Simulation summary

DD-PBE0 on HSE06 geometries predicts that a Cu–Zn defect pair (Cu(i)–Zn(Al)) in alpha-aluminum(III) oxide (charge +1, spin 1/2, about C1 symmetry, nucleus: O with 3 Al at 1.84 to 1.96 Å, 1 Cu at 2.09 Å and 1 Zn at 2.11 Å, 2.09 Å from the atom with the most spin) has a ¹⁷O A_iso of 4.09 MHz, an A_dip(¹⁷O) (A∥ = A_iso + 2A_dip) of -0.62 MHz, a quadrupolar coupling constant χ of oxygen-17 of 1.53 MHz and a net unpaired spin inside the atomic Voronoi polyhedron of -0.005 electrons.